DFT results

Calculations on tetragonal FeNiSi4(112) surface (space group I41/amd) (spin-restricted) with r²SCAN yield a work function of 5.12 eV.
Calculations on orthorhombic Cu3Al(001) surface (space group Pmmn) with r²SCAN yield a work function of 4.77 eV.
With r²SCAN, we obtain for monoclinic Ba2RhCd(10-1) surface (space group P21/m) a work function of 2.05 eV.
With r²SCAN, we obtain for the (100) surface of SiP (space group I4/m) a work function of 5.20 eV.